AuVZr₂N (space group P4/mmm) by r2SCAN => states at Fermi level with spin-orbit coupling 0.38 per eV per atom
MnTeF₂ (space group R3̄m) by r²SCAN+U+rVV10 => states at Fermi level with spin-orbit coupling 0.30 per eV per atom
ScPd4Au3 (space group I4/mmm) by r2SCAN => states at Fermi level with spin-orbit coupling 0.26 per eV per atom
Zr₃HfSb₂As₂ (space group P3m1) by r2SCAN => states at Fermi level with spin-orbit coupling 0.26 per eV per atom
Au₃Ti₄Zr₂N₃ (space group C2/c) by r2SCAN => states at Fermi level with spin-orbit coupling 0.52 per eV per atom
SnGa₂Ti₅ (space group I4/mcm) by r2SCAN => states at Fermi level with spin-orbit coupling 0.67 per eV per atom
Co₃HfSc₂ (space group P4/mmm) by r2SCAN => states at Fermi level with spin-orbit coupling 0.35 per eV per atom, cohesive energy with spin-orbit coupling 5.02 eV/atom
Sn₃PtIr₂La₃ (space group P6̄2m) by r2SCAN => states at Fermi level with spin-orbit coupling 0.41 per eV per atom
Au₂PdTi (space group Pmmn) by r2SCAN => states at Fermi level with spin-orbit coupling 0.37 per eV per atom
PtZr₆As₂ (space group P6̄2m) by r2SCAN => states at Fermi level with spin-orbit coupling 0.62 per eV per atom
ZnCoSb (space group F4̄3m) by r2SCAN => states at Fermi level with spin-orbit coupling 0.69 per eV per atom
Hf2CoSb (space group P21/m) by r2SCAN => states at Fermi level with spin-orbit coupling 0.50 per eV per atom
CaCu5-type Pt₅Nd by r2SCAN => states at Fermi level with spin-orbit coupling 0.66 per eV per atom
PtMn₄Zr₅ (space group P4/mmm) by r2SCAN => states at Fermi level with spin-orbit coupling 1.11 per eV per atom, cohesive energy with spin-orbit coupling 4.81 eV/atom
Ir₃Rh₃Co₂ (space group Immm) by r2SCAN => states at Fermi level with spin-orbit coupling 0.98 per eV per atom, cohesive energy with spin-orbit coupling 5.51 eV/atom
Pt₃PdSr₄ (space group Pmm2) by r2SCAN => states at Fermi level with spin-orbit coupling 0.16 per eV per atom
La₂PTe (space group R3̄m) by r²SCAN+rVV10 => states at Fermi level with spin-orbit coupling 0.44 per eV per atom
GaPt₂MgLa (space group I4̄m2) by r2SCAN => states at Fermi level with spin-orbit coupling 0.53 per eV per atom
ZnTi₈Sb₂ (space group C2/m) by r2SCAN => states at Fermi level with spin-orbit coupling 0.66 per eV per atom
Sc4NiRh2Pt (space group R-3m) by r2SCAN => states at Fermi level with spin-orbit coupling 0.47 per eV per atom, cohesive energy with spin-orbit coupling 5.49 eV/atom
SnRh₃CaSi (space group P6̄m2) by r2SCAN => states at Fermi level with spin-orbit coupling 0.31 per eV per atom
SnAu₃Ag₁₂ (space group P4/mmm) by r2SCAN => states at Fermi level with spin-orbit coupling 0.26 per eV per atom
Al₂AuCu₆ (space group P1̄) by r2SCAN => states at Fermi level with spin-orbit coupling 0.27 per eV per atom
SnIn₂Ag (space group P3̄m1) by r2SCAN => states at Fermi level with spin-orbit coupling 0.43 per eV per atom